{"compound": "Mg6SeS2Te3", "space_group": "P31m", "system": "(0001) plane strained biaxially by +0.5%", "method": "TASK", "average electron effective mass [m_e]": 0.31}
{"compound": "In2GeS4", "space_group": "I-4m2", "system": "P = 4 GPa", "method": "PET-OMat-S (machine-learned potential)", "volume [Å³/atom]": 20.9}
{"compound": "CoNiGa2", "space_group": "P4/mmm", "system": "ordered P4/mmm structure with 11% unlike-atom pairs", "method": "HSE06", "remark": "doubtful: it includes the strain energy of another functional's geometry", "formation enthalpy [eV atom⁻¹]": -0.31}
{"compound": "AgHg2GaTe4", "space_group": "I-42m", "system": "biaxially strained by -2.25% in the (001) plane, cell otherwise fixed", "method": "mBEEF", "strain energy per atom [meV/atom]": 9.837, "avg. in-plane stress (+ = tension) [GPa]": -2.301}
{"compound": "CuGaSe2", "space_group": "P4_2/m", "method": "PBEsol", "onset of the high-absorption region (α ≥ 10/μm) [eV]": 2.422, "optical reflectance for 589 nm light [%]": 27.47, "real part of the complex refractive index at 589 nm": 3.201, "extinction coefficient k at 589 nm": 0.067, "real part of the complex refractive index at 193 nm": 2.020, "extinction coefficient k at 193 nm": 2.025, "expt.": "CuGaSe2 (chalcopyrite, I-42d): refractive index = 2.72"}
{"compound": "Ru2CoPt4Cu", "space_group": "P4/mmm", "method": "PET-OMat-S (machine-learned potential)", "bulk modulus B [GPa]": 226}
{"compound": "Zr4Nb5", "space_group": "P-3m1", "method": "HSE06", "volume [Å³/atom]": 20.0}
{"compound": "Cs4PtO4", "space_group": "C2/m", "method": "TPSS", "remark": "doubtful: it includes the strain energy of another functional's geometry", "formation enthalpy [eV atom⁻¹]": -1.04}
{"compound": "BaPt3Cu2", "space_group": "P6/mmm", "system": "ε_[0001] = -1.2%, uniaxial", "method": "HSE06", "calculated band gap [eV]": 0.00}
{"compound": "AgC2N3", "space_group": "Cmcm", "system": "+2% uniaxial strain along [001]", "method": "TASK", "remark": "doubtful", "hole effective mass (harmonic mean over directions) [m_e]": 1.071}
{"compound": "Y5O", "space_group": "R-3m", "method": "PBEsol", "calculated band gap [eV]": 0.00}
{"compound": "Sc3P2Bi", "space_group": "P6_3/mmc", "method": "PET-OMat-S (machine-learned potential)", "remark": "without LO-TO splitting", "top zone-centre optical mode [cm^-1]": 339}
{"compound": "Ta3Pd2", "space_group": "I4/mmm", "system": "(100) plane strained biaxially by +3%", "method": "r2SCAN", "density of states within about 0.2 eV of the Fermi energy [states/eV per atom]": 0.678, "strain energy per atom [meV/atom]": 9.084, "avg. in-plane stress (+ = tension) [GPa]": 2.109}
{"compound": "Ir2NiSn", "space_group": "P4/mmm", "system": "on the lattice of Co2NiSn", "method": "r2SCAN", "remark": "doubtful: it relaxed to a cell whose proportions differ from the given one's by over 8%", "density of states within about 0.2 eV of the Fermi energy [states/eV per atom]": 0.744, "mean Fermi speed [10⁵ m/s]": 3.357, "spin polarisation near the Fermi level [%]": 15.79, "maximum atom-resolved spin moment [μ_B]": 0.128}
{"compound": "C2H6Cl5SeTa", "space_group": "Cmc2_1", "system": "P = 2 GPa", "method": "GLLB-SC", "calculated Eg^dir [eV]": 3.508}
{"compound": "AuSbAs", "space_group": "P2_13", "system": "P = 4 GPa", "method": "SCAN", "remark": "doubtful", "real part of the complex refractive index at 589 nm": 4.005, "extinction coefficient k at 589 nm": 3.703}
{"compound": "In6WO12", "space_group": "R-3", "system": "(10-10) plane strained biaxially by +0.8%", "method": "DD-RSH-CAM", "calculated band gap [eV]": 4.35}
{"compound": "MnAl2TiO6", "space_group": "R3", "system": "(0001) plane strained biaxially by +1%", "method": "LC-ωPBE", "remark": "not the ground state", "maximum atom-resolved spin moment [μ_B]": 4.330}
{"compound": "Hg5SnSe4Te2", "space_group": "Pmm2", "method": "r2SCAN", "formation enthalpy [eV atom⁻¹]": 0.02}
{"compound": "Sc5SiS4", "space_group": "I4/m", "method": "PET-OMAD-S (machine-learned potential)", "softest optical mode frequency at q = 0 (negative if unstable) [cm^-1]": 136.2}
{"compound": "C3H20N4S10", "space_group": "Fmm2", "method": "PET-OMAD-S+D3(BJ) (machine-learned potential)", "volume [Å³/atom]": 12.7}
{"compound": "CuZnHgBSe4", "space_group": "I-4", "system": "ε_[100] = +1%, uniaxial", "method": "PBEsol", "volume [Å³/atom]": 20.6}
{"compound": "UMo4C4", "space_group": "I4/m", "method": "HSE06", "density of states within about 0.2 eV of the Fermi energy [states/eV per atom]": 0.429}
{"compound": "Fe3PtPdNi7", "space_group": "Pmmm", "system": "+3.6% shear strain between [010] and [001]", "method": "r2SCAN", "magnetic moment per atom [μB/atom]": 1.28}